{"formula": "NO adsorbed on the Al/Ir-terminated IrAl(110) surface", "xc": "optB88-vdW//rev-vdW-DF2", "remark": "the same calculation in rev-vdW-DF2 missed its lab check on binding energies", "Gibbs adsorption energy within the harmonic approximation at 200 °C and 10 Pa [eV]": -0.71, "Gibbs adsorption energy within the harmonic approximation at 300 °C and 10 Pa [eV]": -0.47, "Gibbs adsorption energy within the harmonic approximation at 400 °C and 10 Pa [eV]": -0.23}
{"formula": "monolayer GaSe on a polar monolayer of α-In2Se3-type Ga2Se3", "case": "1×1 on 1×1 cells, the polar layer strained to fit, the polar layer's dipole towards GaSe, which lies on its fourfold side", "xc": "optB86b-vdW", "remark": "not checked against measurements", "VBM energy difference ΔE_VBM (GaSe minus polar layer) [eV]": -0.831, "GaSe VBM vs. vacuum below the polar layer [eV]": -6.912}